Task: estimate the DFT-PBEsol result for substitutional Si on the Al site in B2 nickel monoaluminide (Pm-3m) (remark: not checked against measurements).
Answer: relaxation volume ΔV_rel -2.0 Å³, slope of the defect formation energy versus biaxial strain in the (001) plane (tensile positive) 15 meV/% and formation energy change per unit tensile strain under [100] uniaxial stress 5 meV/%

Task: estimate the r2SCAN ΔSCF on r2SCAN+rVV10 geometries result for a Si atom (in F3Si; bonded to 3 F, and to O of the surface) of reacted SiF4 (split into F3Si (on O and Zr) and F (on Zr)) on clean (-111) face of ZrO2 in the monoclinic phase (coverage 0.75 per nm²) (remark: its lab check passed, but had no case like this; other products may be lower).
Answer: Si 2p3/2 core ionization energy (relative to the vacuum level of the surface with no adsorbate, calibrated using one experimental peak) 109.47 eV

Task: estimate the LAK ΔSCF on r2SCAN geometries result for an O atom (neighbours Ga at 1.87 Å (which has 4 O), Ga at 1.88 Å (4 O), Zn at 1.99 Å (4 O); 3.12 Å from the defect) at interstitial H (charge -1; as H on metal; nearest metals Ga at 1.5 Å, Zn at 2.7 Å, Ga at 2.8 Å, Ga at 3.0 Å and In at 3.0 Å) in low-density a-InGaZnO4 (ρ = 5.24 g/cm³) (remark: not checked against measurements; a learned potential made the glass; usually not the lowest form at this charge; without the cell's charged background, about 0.2 eV higher per unit of positive charge).
Answer: core-electron binding energy shift ΔCEBE of O 1s from the O mean in the defect-free film 0.22 eV

Task: estimate the PBE0-D3(BJ) result for the gas-phase reaction TaBr5 + H2O → TaBr4(OH) + HBr (remark: not checked against measurements; the barrier from the reactants' complex may be much higher).
Answer: ΔH^‡ at 298 K for one step, referenced to isolated reactants 10.3 kJ mol⁻¹ and ΔS^‡ of the elementary step at 298 K and 1 bar, vs. separated reactants -142 J/(mol K)

Task: estimate the DFT (r2SCAN) result for an interstitial N atom in alpha-quartz silica (charge +1) (remark: such values missed their lab check).
Answer: O 1s binding energy shift relative to defect-free bulk in the initial-state approximation (single atom 0.6 Å from the defect centre) 4.50 eV, O 1s binding energy shift relative to defect-free bulk in the initial-state approximation (single atom 2.6 Å from the defect centre) 1.25 eV, O 1s binding energy shift relative to defect-free bulk in the initial-state approximation (single atom 2.7 Å from the defect centre) 1.37 eV, O 1s binding energy shift relative to defect-free bulk in the initial-state approximation (single atom 2.8 Å from the defect centre) 1.44 eV, O 1s binding energy shift relative to defect-free bulk in the initial-state approximation (single atom 2.9 Å from the defect centre) 0.88 eV and initial-state O 1s core-level shift (ΔBE) from the pristine host for one atom in the shell 3.1 Å from the defect center, 4th of the shell's 4 site classes in descending order of value 0.72 eV

Task: estimate the rev-vdW-DF2//r2SCAN+rVV10 result for butanal adsorbed on AlN(0001), with NH2 on three in four of the top Al atoms and NH3 on the rest (1.00 nm² cell) (remark: not checked against measurements; a lower, reacted state exists; the polar slab has an unscreened field).
Answer: adsorption energy for molecular (undissociated) adsorption, negative if favourable -0.43 eV

Q: What does rev-vdW-DF2 give for CH3 adsorbed on a (0001) ruthenium surface already carrying 1.3 ethylcyclopentadienyl ligands per square nanometer (1.59 nm² cell)?
A: The sum of net atomic Bader charges over the adsorbate is -0.32 e, the work-function difference between the surface with and without the adsorbate is -0.14 eV and the ω_max of the adsorbate (harmonic) is 2766 1/cm.

Task: estimate the r2SCAN ΔSCF on r2SCAN+rVV10 geometries result for a Br atom (in Br3Si; bonded to Si, and to Al of the surface; one of 3 alike) of reacted SiBr4 (split into Br3Si (on Al and O) and Br (on Al)) on clean (0001) face of Al2O3 in the alpha phase (coverage 0.73 per nm²) (remark: its lab check passed, but had no case like this; other products may be lower).
Answer: Br 3d5/2 core ionization energy (relative to the vacuum level of the surface with no adsorbate, calibrated using one experimental peak) 75.17 eV

Q: What does r2SCAN+rVV10 give for the reaction MoO2Br2 → MoOBr2* + O* on bare Mo(110) (1.12 nm² cell) (remark: a structure isn't fully relaxed; an unconfirmed saddle)?
A: The q_B(reacting O, TS) from Bader charge analysis is -1.16 e.

Q: What does DFT (r2SCAN) give for substitutional N on the O site paired with an O-site vacancy in monoclinic gallium oxide (charge +1, on the Ga site with 4 O at 1.84 to 1.87 Å, the O site with 4 Ga at 1.87 to 2.08 Å and the O site with 4 Ga at 1.87 to 2.08 Å, atom: O with 4 Ga at 1.89 to 2.06 Å, 2.1 Å from the defect)?
A: The ground-state partial charge on oxygen from Bader analysis is -1.31 e and the defect-induced change in the Bader charge on oxygen is -0.01 e.

Task: estimate the transition-state theory with Eckart tunneling on ωB97M-V//ωB97X-D3(BJ) result for the gas-phase reaction Hf(CH3)2Cp2 + SiF(OH)(OSiH3)2 → Hf(OSiF(OSiH3)2)(CH3)2Cp + CpH (second reactant: a molecular model of a silanol beside a fluoride; surface modeled: silica) (remark: not checked against measurements; part of the path wasn't followed, so the barrier may be higher).
Answer: log10 P_rxn (per collision, T = 100 °C, high-pressure limit) -15.4, log10 P_rxn (per collision, T = 200 °C, high-pressure limit) -13.9, log10 P_rxn (per collision, T = 300 °C, high-pressure limit) -12.8 and log10 P_rxn (per collision, T = 400 °C, high-pressure limit) -12.1

Task: estimate the DFT-PBEsol result for perovskite SrTiO3 with 1 Ba for Sr in 4 formula units ((111) film clamped to the lattice of SrRuO3, space group Pm, pseudocubic axes a ≤ b ≤ c, single domain at 0 K and fixed strain) (remark: the same calculation in r2SCAN+rVV10 missed its lab check; functionals disagree over twofold along one direction; functionals disagree on how polar it is; for one orientation of the dopants; the cell is polar, so this may be a frozen ferroelectric's response; omits the quantum motion that keeps real SrTiO3 non-polar).
Answer: orientationally averaged static dielectric constant 187, static relative permittivity along the film normal 117, static κ along the a axis 226, b-axis static dielectric constant 167 and static dielectric constant along c 167

Q: What does RPBE + dilute-defect thermodynamics with r2SCAN vibrations give for a Pd-site vacancy in PdAl intermetallic (P213) (remark: the same calculation in r2SCAN missed its lab check on diffusion in compounds)?
A: The log10 of the equilibrium defect site fraction (per lattice site) at 400 °C, on-stoichiometry is -10.5, the log10 of the equilibrium defect concentration per lattice site at 400 °C with 0.2 at.% excess Al is -6.9 and the log10 of the equilibrium defect concentration per lattice site at 400 °C with 0.2 at.% excess Pd is -14.1.

Task: estimate the scalar-relativistic ωB97M-V result for an isolated neutral Zr–Ta atom pair (lowest electronic state found, head-on collision, by centre-of-mass energy) (remark: not checked against measurements; lacks spin-orbit coupling, which matters here).
Answer: turning-point distance for a collision energy of 1 eV 1.792 angstrom, turning-point distance for a collision energy of 3 eV 1.720 angstrom, turning-point distance for a collision energy of 10 eV 1.586 angstrom, turning-point distance for a collision energy of 30 eV 1.401 angstrom and turning-point distance for a collision energy of 100 eV 1.161 angstrom

Task: estimate the r2SCAN on r2SCAN+rVV10 geometries result for Cr in place of Al at the 180° domain wall on (11-20) in wurtzite AlN (the armchair inversion boundary, charge 0, one defect per 107 Å² of wall) (remark: not checked against measurements).
Answer: domain-wall binding energy of the defect (positive = bound) 0.205 eV and abs(E_domain 1 − E_domain 2) of the defect 0.002 eV

Task: estimate the TASK result for a Ge dangling bond (backed by three Ge) near the interface of GeO2 on Ge(001) (1.4 Å into the Ge from interface 2) (remark: one site in one model; the same calculation in HSE06 failed its lab check on Si and SiC).
Answer: defect effective U parameter centered on charge state 0 0.74 eV

Task: estimate the r2SCAN ΔSCF on r2SCAN+rVV10 geometries result for an O atom (bonded to C and Ge; one of 4 alike) of gaseous tetraethoxygermane (Ge(OEt)4) (isolated molecule).
Answer: O 1s core-electron binding energy (CEBE) relative to vacuum after calibration to a single measured line 537.37 eV, O 1s binding energy shift relative to O bonded to 2 H in gas-phase H2O -2.53 eV, ΔBE_initial(O 1s) vs. O bonded to 2 H in H2O(g) -0.19 eV and final-state effect on the O 1s core-electron binding energy shift from O bonded to 2 H in gaseous H2O -2.34 eV

Task: estimate the r2SCAN+rVV10 result for zirconium-doped wurtzite AlN (6.25% of the cation sites) with 2.08% compensating cation vacancies ((0001) film at +3% biaxial strain, one quasi-random Al44Zr3N48 cell) (remark: not checked against measurements).
Answer: a-axis lattice constant 3.243 angstrom and lattice constant c 4.841 angstrom

Q: What does RPBE on r2SCAN geometries give for vacancy-mediated Y diffusion in nickel monosilicide (NiSi) (Pnma) (on Ni's site, paired with a vacancy of Ni, axes b < a < c) (remark: not checked against measurements; activation energies built on it missed their lab check)?
A: The migration energy along [010] is 2.09 eV, the upper bound on E_m for in-plane migration in (001) is 2.58 eV, the upper bound on the migration barrier for three-dimensional diffusion is 3.01 eV and the E_saddle,max (solute hops) − E_min (solute–vacancy pair) is 2.09 eV.

Task: estimate the r2SCAN+rVV10 result for 2,2,6,6-tetramethyl-3,5-heptanedione (enol) adsorbed on clean Cu(111) (1.48 nm² cell).
Answer: adsorption energy for molecular (undissociated) adsorption, negative if favourable -1.01 eV

Q: What does r2SCAN+rVV10 give for the reaction SiH2* → SiH* + H* (decomposition of an adsorbed fragment; the group's H moves to a surface Si atom that is two bonds from its site) bridging the two atoms of one dimer (Ge and Ge) on otherwise clean Si(001)-(2×1) surface (2.36 nm² cell)?
A: The ZPVE correction to the activation barrier is -0.10 eV.

Q: What does PBEsol on r2SCAN+rVV10 geometries give for Ba3Zr2O7 (Ruddlesden-Popper) (stress-free, space group I4/mmm, the ideal Ruddlesden-Popper cell's axes a ≤ b) (remark: this method missed its lab check; functionals give different space groups)?
A: The ε_∞ along a is 4.66, the high-frequency dielectric constant along b is 4.66 and the optical dielectric constant along the c axis is 4.73.

Q: What does r2SCAN+rVV10 give for lanthanum-doped wurtzite AlN (8.33% of cation sites) ((0001) film at -1% biaxial strain, one quasi-random Al44La4N48 cell)?
A: The effective coordination of Al atoms is 4.0, the average bond length of Al is 1.895 angstrom, the effective coordination of La atoms is 4.1, the average bond length of La is 2.301 angstrom, the effective coordination of N atoms is 3.7 and the average bond length of N is 1.899 angstrom.

Q: What does rev-vdW-DF2//r2SCAN+rVV10 give for the reaction [C4H9S]* + MoCl5 → Cl* + [C4H9S]MoCl4 at a full inhibitor layer of butanethiol (bound by BuSH → C4H9S* + ½ H2; 5.6 per nm²), less one molecule per cell, on TiN (100), bare (1.78 nm² cell) (remark: not checked against measurements; from a constrained structure, not a true saddle; the reference layer relaxed to a lower form; the top may be a constrained point on the way into the layer)?
A: The E_TS − E(separated reactants) is -0.04 eV.

Task: estimate the hybrid DFT (HSE06) result for hafnium gallium antimonide (Hf2GaSb3) (P-4m2) (r2SCAN structure).
Answer: ⟨v_F⟩ 8.15 ×10⁵ m/s

Task: estimate the r2SCAN+rVV10//rev-vdW-DF2 result for H–N bond scission of NH* to H* + N* over W(110) (remark: the same calculation in rev-vdW-DF2 missed its lab check).
Answer: activation barrier relative to the adsorbed reactant 1.28 eV

Q: What does ωB97M-V//ωB97X-D3(BJ) give for gaseous Pd(allyl)(NH2)⁺ (cation of: (allyl)(amido)palladium)?
A: The spin degeneracy of the electronic ground state is 2.

Q: What does B3LYP-D4/C-PCM give for the first transition state in the aqueous cleavage of the Si-N bond of Si(NHSiH3)2F-NHSiH3 (a cluster model of silicon nitride) by HF with H3PO4 (3 further explicit waters, etchant at 1 mol/L, its parts already together, associative path; at this point: Si-F forms and H transfer)?
A: The Si–N(leaving group) distance is 1.817 angstrom, the abs(ν_imag) is 75 1/cm, the forming Si–F bond distance is 2.688 angstrom and the angle θ between the incipient bond and the bond to the leaving group (LG) is 78 deg.

Task: estimate the r2SCAN+rVV10 result for Mg and Ti co-doped wurtzite AlN (16.7% and 16.7% of cation sites, respectively) (stress-free, one quasi-random Al32Mg8Ti8N48 cell).
Answer: longitudinal bulk acoustic wave velocity along the c axis, open circuit 9.40 km/s

Q: What does CCSD(T)//ωB97X-D3(BJ) give for the gas-phase dissociative ionization e⁻ + MoMeF → MoF + CH3⁺ + 2 e⁻ (remark: not checked against measurements)?
A: The minimum energy thermochemically required for the reaction at 0 K is 12.23 eV.

Task: estimate the HISS + transition-state theory with a kT/h prefactor result for a Si dangling bond (backed by three Si, a centre of the Pb family) near the interface of SiO2 on Si(001) (0.9 Å into the Si from interface 1, total charge +1, reaction: Si-H + H on an anion → bare Si + H2) (remark: one path at one site in one model; the H2 is bound to the site; may include a change elsewhere in the stack; the same calculation in HSE06 missed its lab check).
Answer: log10 of the reverse-reaction rate per second with zero-point vibrational energy correction, 125 °C 5.9 and log10 of the reverse-reaction rate per second with zero-point vibrational energy correction, 400 °C 9.0

Task: estimate the DFT (r2SCAN) result for an In atom (bonded to 6 O; 2.82 Å from the defect) at interstitial H (charge -1; as a hydroxyl; nearest metals In at 2.6 Å, In at 2.8 Å, Ga at 2.9 Å, Ga at 3.0 Å and Ga at 3.4 Å) in amorphous oxide of In and Ga in the atomic ratio 1:2 (remark: such values missed their lab check, which had only other elements; a learned potential made the glass; metals trap two of the electrons, and in HSE06 such forms are almost never as stable as charge +1).
Answer: ¹¹⁵In NMR quadrupolar coupling parameter C_Q 167 MHz and quadrupolar asymmetry parameter η_Q 0.14